Simulation summary

[r2SCAN+rVV10 with HSE06 band edges] cubic PbS(100) deposited on rhombohedral CaPdF₆(112̄0) (remark: this method missed its lab check): conduction band offset E_c(PbS) − E_c(CaPdF₆) = -0.20 eV
[r2SCAN+SOC] NaGdTe₂ (R3̄m): MAE density = 0.19 MJ/m³, E_MCA = 0.15 meV per magnetic atom
[r2SCAN with HSE06 band edges] ordered PbZr₀.₅Ti₀.₅O₃ (R3m), cobalt interstitial (remark: further charges may be stable): ZPL position for electron capture by a center of charge +3 = 2.43 eV, Franck-Condon shift d_FC for capture of an electron by a center of charge +3 = 0.75 eV, mean energy of the phonons coupled to electron capture by a center of charge +3 = 64 meV, lower bound on the electron–phonon coupling strength (Huang–Rhys S) for electron capture at defect charge +3 = 11.6, classical ΔE_b for nonradiative electron capture at charge +3 = 0.95 eV, luminescence peak if a centre of charge +3 captures an electron radiatively = 1.68 eV
[r2SCAN with HSE06 band edges] Na₈Ga₂O₇ (P2₁/c), magnesium atom occupying a gallium lattice site, site 4e at 0.19 0.72 0.15, in the growth that favours it most (remark: further charges may be stable): formation energy E_f of the defect with charge 0 for a Fermi level at the top of the valence band = 0.58 eV
[r2SCAN+rVV10] Ag₂ScAlSe₄ (Pmn2₁): Al a-axis RMS displacement at 298 K = 0.134 Å, r.m.s. amplitude of vibration of aluminum parallel to the b axis at 298 K = 0.135 Å, r.m.s. amplitude of thermal vibration of Al along the c-axis at T = 298 K = 0.135 Å, Se a-axis RMS displacement at 298 K = 0.158 Å, r.m.s. amplitude of vibration of selenium parallel to the b axis at 298 K = 0.146 Å, r.m.s. amplitude of thermal vibration of Se along the c-axis at T = 298 K = 0.147 Å
[r2SCAN+rVV10] CsLiTe2 (I-42d): formation energy relative to the convex hull = 83 meV/atom
[DFT (r2SCAN)] ScCoH₃ (Cmcm): spin-wave velocity along the slowest direction = 8.7 km s⁻¹
[r2SCAN+rVV10] SnS/BiITe van der Waals heterostructure: interface dipole energy = -0.014 eV
[r2SCAN+SOC] Sr4Ca3MnO8 (R-3m): Mn orbital moment for magnetization along the a axis = 0.002 Bohr magnetons, orbital moment μ_L of Mn for spins parallel to [0.50 1 −0.34] = 0.003 Bohr magnetons
[DFT (r2SCAN)] VMoRuPt (Pmmm): quadrupole asymmetry parameter for molybdenum = 0.11
[r2SCAN+SOC] La₃Co₂Ni₇ (R3̄m): MAE density = 1.11 MJ/m³, E_MCA = 0.63 meV per magnetic atom
[DFT (r2SCAN)] Y3Pt2Ga7 (Cmmm): EFG V_zz (Pt) = -8.19 ×10²¹ V/m², quadrupole asymmetry parameter for platinum = 0.27
[DFT (r2SCAN)] Ba₃Ir₄Sn₁₆ (I4/mmm): EFG V_zz (Ir) = 5.04 ×10²¹ V/m², quadrupole asymmetry parameter for iridium = 0.78, magnitude of e²qQ/h at the Ir site = 99.3 MHz, highest-frequency Ir NQR line = 54.5 MHz
[hybrid DFT (HSE06)] Ba2CaRuO6 (Fm-3m): theoretical band gap E_g = 0.96 eV
[DFT (r2SCAN)] Sc2FeZn (P4/mmm): mean spins by Hirshfeld partitioning (Fe) = 2.24 μB
[r2SCAN+SOC] YMn₂Al₂C (P4/mmm): MAE density = -0.027 MJ/m³, E_MCA = -0.0078 meV per magnetic atom